With PBEsol on HSE06 geometries, we obtain for the Mn interstitial next to substitutional B (Mn_i–B_Si) in Si (charge 0, spin 2, about Cs symmetry, nucleus: Mn with 1 B at 2.25 Å and 9 Si at 2.41 to 2.81 Å, part of the defect and with the most spin) a Voronoi spin population of the atom of 2.974 electrons.

With PBEsol on HSE06 geometries, we obtain for a vacancy of C next to a vacancy of C in 4H-SiC [P63mc] (4H polytype, charge -1, spin 1/2, on the quasi-cubic site of C and the quasi-cubic site of C, about C1 symmetry, nucleus: Si with 2 C at 2.14 to 2.16 Å and 3 Si at 2.33 to 2.45 Å, 3.91 Å from the atom with the most spin) a Voronoi spin population of the atom of 0.032 electrons.

With DD-PBE0 on HSE06 geometries, we obtain for Hf-site Si next to O-site N (Si_Hf–N_O) in monoclinic HfO2 [P21/c, no. 14] (charge 0, spin 1/2, on the O site with 4 Hf at a mean 2.20 Å, about C1 symmetry, nucleus: Hf with 6 O at 2.03 to 2.23 Å and 1 N at 2.44 Å, 2.44 Å from the atom with the most spin) (remark: this charge is never the stable one) a Voronoi spin population of the atom of 0.004 electrons.